Simulation summary

We ran DFT-r2SCAN on AgAu2In in F-43m, No. 216 and found that its volume is 18.4 Å³/atom. We ran DFT-PBE on La11Ni4Hg9 in Cmmm, No. 65 and found that its calculated gap between filled and empty bands at the mesh's k-points, which can be wider than the band gap (0 if under 0.1 eV) is 0.00 eV. When GaP (F-43m) is measured, the shear modulus is 58 GPa (zincblende, isotropic polycrystal average), the Young's modulus is 140 GPa, the C11 is 143.6 GPa (single crystal, Brillouin scattering), the C12 is 63 GPa (cubic, single crystal, 298 K) and the C44 is 70.47 GPa (zincblende, single crystal, 300 K, n-type, 1-8e16 cm-3). We ran DFT-PBE on zinc-blende GaP in F-43m and found that its shear modulus (Hill average) is 50.28 GPa, its Young's modulus (Hill average) is 123.0 GPa, its elastic constant C11 is 121.9 GPa, its elastic constant C12 is 50.33 GPa and its elastic constant C44 is 63.15 GPa. We ran DFT-PBEsol on Zr2W3N5 in I4/mmm (on the lattice of Zr2Nb3N5) and found that its calculated band gap is 0.00 eV. When MoSSe in P-6m2, No. 187 is calculated with DFT-PBE, the hole mass (harmonic mean over directions) is 0.772 m_e. When Ge4SSe3 in Pm is calculated with r²SCAN+rVV10, the volume is 22.9 Å³/atom. We ran DFT-PBE on a 2D slab of ZnGe2O3 and found that its mean electron mass is 0.86 m_e. We ran DFT-r2SCAN on ScGe2SbS5 in P3m1, No. 156 (remark: doubtful) and found that its mean electron mass is 0.85 m_e.